Ba2TiPbO6 (P4mm) was studied in GGA-PBEsol, where its B0 equals 123 GPa.